1. Mn substituting for Ni at the (011) twin boundary in MnP-type NiSi, 1.51 solute atoms per nm²: r²SCAN (remark: not checked against measurements) segregation energy from the same sort of site in bulk NiSi (negative if bound) (most stable site) -0.08 eV